## Pd5NiGe4 (space group Pm, monoclinic), +1.5% uniaxial strain parallel to [100]
r2SCAN results
cell volume per atom: 15.6 Å³/atom

## β1-Cu3Al (space group Fm-3m), -0.75% biaxial strain in the (110) plane
SCAN+rVV10 results
cell volume per atom: 11.6 Å³/atom

## Pb2ZnWO6 (space group I4/m)
MGGAC results
computed E_gap: 2.65 eV

## MoAg2 (space group Immm, orthorhombic)
PBEsol results
remark: doubtful
maximum site-projected spin moment: 0.704 μ_B

## LaGa2 (space group P6/mmm, hexagonal), -1% uniaxial strain parallel to [1-100]
SG4 results
minimum optical phonon frequency ω_min at the Γ point (imaginary modes negative): 66.67 cm⁻¹

## UCo2Ni2In (space group Imm2, orthorhombic)
PBEsol results
E_f: -0.16 eV/atom

## Sc2FeAl4Ga2 (space group I4/mmm, tetragonal)
SevenNet-l3i5 (machine-learned potential) results
polycrystalline shear modulus in the Voigt-Reuss-Hill approximation: 29.25 GPa
isotropic Young's modulus in the Voigt–Reuss–Hill (VRH) scheme: 79.47 GPa
c11: 138.5 GPa
c12: 66.92 GPa
c13: 65.16 GPa
c33: 175.1 GPa

## PdAgSn6 (space group P-1, triclinic)
PBEsol results
minimum optical phonon frequency ω_min at the Γ point (imaginary modes negative): 18.88 cm⁻¹